Computed values

Formula & System & Functional & Remark & net Co atom uptake per ALD cycle at 400 °C [atoms/nm²] \\
\hline
thermal ALD of Co on Co(0001) from Co(tmeda)Cl2, then AlH3(N(CH3)3) & doses: 10 Pa for 2 s then 100 Pa for 10 s, with 5 s purges, tmeda: tetramethylethylenediamine & a mean-field microkinetic model on r2SCAN+rVV10//rev-vdW-DF2 (worse than guessing on published processes) & this model missed its lab check; the model has no sink for the precursor's carbon, so any that stays limits growth; some by-products' volatility is assumed; saturation is unsure, as dense layers rebuild the surface; unlimited, CVD-like growth from an endless supply of gas, off the film's composition, with solid C favoured; the co-reactant alone keeps depositing its own metal & 48 \\